r2SCAN+rVV10 predicts that tetragonal Ga₂GeTe (I4̄2d) has a m*_DOS (electrons) of 0.053 m_0, a Nc at room temperature of 3.1e+17 per cm³, a gap to the next-higher conduction band of 0.41 eV, an effective mass (holes) of 0.31 m_0, an effective hole mass for density of states calculations of 0.84 m_0 and a hole effective density of states (Nv) at room temperature of 1.9e+19 per cm³.

r2SCAN+rVV10 predicts that monoclinic PmPr₂Cs₃Se₆ (C2/m) has a m*_DOS (electrons) of 1.2 m_0, a Nc at room temperature of 3.4e+19 per cm³, a gap to the next-higher conduction band of 0.46 eV, an effective mass (holes) of 0.84 m_0, an effective hole mass for density of states calculations of 1.5 m_0 and a hole effective density of states (Nv) at room temperature of 4.8e+19 per cm³.

r2SCAN+rVV10 gives NaTl2GaI4 (P2/m) a m*_DOS (electrons) of 0.34 m_0, a Nc at room temperature of 5.1e+18 per cm³, a gap to the next-higher conduction band of 0.13 eV, an effective mass (holes) of 0.34 m_0, an effective hole mass for density of states calculations of 0.35 m_0 and a hole effective density of states (Nv) at room temperature of 5.1e+18 per cm³.

DFT-r2SCAN predicts that orthorhombic BaBiSe₂O₆Cl (Cmc2₁) has a m*_DOS (electrons) of 4.0 m_0, a Nc at room temperature of 2e+20 per cm³, a gap to the next-higher conduction band of 0.00 eV, an effective mass (holes) of 11 m_0, an effective hole mass for density of states calculations of 13 m_0 and a hole effective density of states (Nv) at room temperature of 1.2e+21 per cm³.